At the r2SCAN level, an O-vacancy defect near the SiO2/Si(001) interface, structure 3 (within a-SiO2, 1.8 Å beyond interface 1, first shell of 2 Si) (remark: one site in one model; shallow levels aren't counted) shows an equilibrium charge state for any Fermi level position in the Si gap of 0.00 e.
According to transition-state theory on PBEsol, a single Ni adatom at a square-microfacet (A-type) step on the Rh(111) surface (remark: the same calculation in r2SCAN+rVV10 missed its lab check on barriers; the prefactor is assumed, and may be tenfold off) has a kex,down per path (T = 25 °C) of 71 s⁻¹, a kex,down per path (T = 100 °C) of 9400 s⁻¹, a kex,down per path (T = 250 °C) of 2.4e+06 s⁻¹ and a kex,down per path (T = 400 °C) of 5.3e+07 s⁻¹.
At the PBEsol ΔSCF on HSE06 geometries level, a Ge atom (bonded to 4 Si at 2.39 to 2.40 Å; 3.8 Å from the defect's centre; 0.7 Å into the Si0.5Ge0.5 from the interface) at a Si vacancy (charge -1; spin moment 1 μB; 3.5 Å into the Si0.5Ge0.5 from the interface) in a stack of pseudomorphic Si0.5Ge0.5 on Si(001) (remark: atoms' shifts narrowly missed their lab check; one small model of the interface) shows a Ge 2p binding energy shift due to initial-state effects, relative to the line averaged over the Si0.5Ge0.5 interior before the defect is introduced of -0.33 eV and a ΔEB(Ge 2p), final-state component, referred to the average line inside the Si0.5Ge0.5 in the defect-free structure of -0.02 eV.
According to r2SCAN, S on the Si sublattice at the (101) twin in C54 TiSi2 (1.24 at./nm² of solute, a < b < c) (remark: not checked against measurements; the solute's site lies off the boundary plane) has a segregation energy from the same sort of site in bulk TiSi2 (negative if bound) at the most stable site of 0.17 eV.
At the rev-vdW-DF2 level, a bilayer of GaSe-type GaInS2 (S-In-Ga-S from the bottom) on PtSe2 in AbC BaaB stacking (bottom-up stacking notation, uppercase anions, strained into a commensurate 1×1 cell) (remark: not checked against measurements) shows a potential step ΔV (upper minus lower vacuum) of 329.7 mV, an in-plane rigid-layer mode frequency of 15.2 cm-1 and a wavenumber of the rigid-layer breathing mode of 27.0 cm-1.
At the r2SCAN+rVV10 level, the reaction Hf* + 4 F* + 3 Sn(acac)2(g) → Hf vacancy + HfF(acac)3(g) + 3 SnF(acac)(g) at a top Hf atom (originally bonded to 6 F; already out on the surface, 6.3 Å from its lattice site) on fluorinated m-HfO2(-111) with 18.3 F/nm² (surface: rebuilt, cell area: 1.31 nm²) (remark: this method missed its lab check on which materials etch; the surface has many rebuilt forms, and lower ones may exist; the surface is metastable, as it has a lower form) shows a net reaction energy per atom removed of 1.60 eV.
According to PBEsol, polar orthorhombic ZrO2 (No. 29) with 3.12% of the anions replaced by N and 1.56% of the O sites vacant to balance charge (epitaxially matched to polar-phase (001) at +2% in-plane biaxial strain, oriented to minimize its own energy, Zr32O61N2 cell) (remark: not checked against measurements) has a relative energy with respect to the ferroelectric Pca2_1 film of -14.0 meV per formula unit.
At the B2GP-PLYP-D3(BJ)//ωB97X-D3(BJ) level, the gas-phase dissociative ionization e⁻ + NiMe2(tmeda) → NiMe(tmeda) + CH3⁺ + 2 e⁻ (tmeda: tetramethylethylenediamine) (remark: not checked against measurements) shows a thermodynamic threshold (T = 0 K) of 11.52 eV.